[rMS-RPBEl] Cd3GeI8 [R-3m], +0.5% biaxial strain in the (0001) plane: calculated minimum direct band gap = 2.505 eV
[HSEsol+SOC] Ta2Sn [No. 194]: wavenumber of the lowest-lying optical phonon at the Brillouin zone centre (negative if imaginary) = -96.79 cm⁻¹
[HISS] KErTe2 [No. 166]: maximum atom-resolved spin moment = 3.013 μ_B
[DFT-LDA] Mg3In2O6 [R3m]: hole effective mass (harmonic mean over directions) = 2.340 m_0
[GGA-PBEsol] Au2AgIn2Sn [No. 115]: wavenumber of the lowest-lying optical phonon at the Brillouin zone centre (negative if imaginary) = 39.10 cm⁻¹, 300 K lattice-scattering resistivity in the basal plane = 13.01 μΩ·cm, phonon resistivity ρ_ph parallel to c at room temperature = 18.35 μΩ·cm, electron-phonon coupling strength λ = 0.542, electronic mean free path at room temperature = 9.332 nm
[PBEsol+DMFT] Ru2PtAg [No. 47]: max. long-lived d moment (PM state) = 0.308 μ_B, largest instantaneous d-electron local moment = 1.624 μ_B, effective mass enhancement = 1.289
[optB88-vdW] AgSc2AsSe2 [No. 119]: atomic volume = 28.3 A^3/atom
[PET-OMat-S (machine-learned potential)] TaMoCoPt [P-1]: atomic volume = 14.8 A^3/atom